## InGaP₂(001) [zincblende (100)]/BeTe(100) interface, coincidence cell 2
r2SCAN+rVV10 results
remark: not checked against measurements
valence-band offset (InGaP₂ minus BeTe): -0.48 eV
conduction-band offset (InGaP₂ minus BeTe): -1.13 eV

## WSe₂(0001)/YTaO₄(001) interface
r2SCAN+rVV10 with HSE06 band edges results
valence-band offset (WSe₂ minus YTaO₄): 3.42 eV
conduction-band offset (WSe₂ minus YTaO₄): -0.79 eV

## SnF₄(001)/BaO₂(001) interface
r2SCAN+rVV10 with HSE06 band edges results
valence-band offset (SnF₄ minus BaO₂): -4.05 eV
conduction-band offset (SnF₄ minus BaO₂): -2.37 eV

## trigonal Pr₂O₃(0001)/V₂MoO₈(100) interface
r2SCAN+rVV10 with HSE06 band edges results
remark: 4f levels left out
valence-band offset (Pr₂O₃ minus V₂MoO₈): 0.77 eV
conduction-band offset (Pr₂O₃ minus V₂MoO₈): 4.02 eV

## TiP₂S₆(100)/Ta₃N₅(110) interface
r2SCAN+rVV10 with HSE06 band edges results
valence-band offset (TiP₂S₆ minus Ta₃N₅): -1.12 eV
conduction-band offset (TiP₂S₆ minus Ta₃N₅): -1.03 eV

## Pn-3m Ag2O(110) on Fm-3m AgCl(110)
r2SCAN+rVV10 with HSE06 band edges results
valence-band offset (Ag₂O minus AgCl): 0.76 eV
conduction-band offset (Ag₂O minus AgCl): -0.56 eV

## F-43m BeS(110) on Pnma SrZrO3(001)
r2SCAN+rVV10 with HSE06 band edges results
valence-band offset (BeS minus SrZrO₃): 2.60 eV
conduction-band offset (BeS minus SrZrO₃): 1.37 eV

## cubic ZnS(110)/Ga₂AsP(112) [zincblende (110)] interface, coincidence cell 2
r2SCAN+rVV10 results
remark: not checked against measurements
valence-band offset (ZnS minus Ga₂AsP): -1.15 eV
conduction-band offset (ZnS minus Ga₂AsP): 0.17 eV

## AlInAs₂(112) [zincblende (110)]/MgAl₂O₄(110) interface
r2SCAN+rVV10 with HSE06 band edges results
valence-band offset (AlInAs₂ minus MgAl₂O₄): 3.86 eV
conduction-band offset (AlInAs₂ minus MgAl₂O₄): -2.01 eV

## AgYTe₂(001)/ScTaO₄(010) interface
r2SCAN+rVV10 with HSE06 band edges results
valence-band offset (AgYTe₂ minus ScTaO₄): 3.65 eV
conduction-band offset (AgYTe₂ minus ScTaO₄): -0.71 eV

## CaCd₂Sb₂(0001)/HfS₂(0001) interface
r2SCAN+rVV10 with HSE06 band edges results
valence-band offset (CaCd₂Sb₂ minus HfS₂): 1.88 eV
conduction-band offset (CaCd₂Sb₂ minus HfS₂): 0.62 eV

## InS(100)/Ta₃N₅(001) interface
r2SCAN+rVV10 with HSE06 band edges results
valence-band offset (InS minus Ta₃N₅): -1.85 eV
conduction-band offset (InS minus Ta₃N₅): -2.20 eV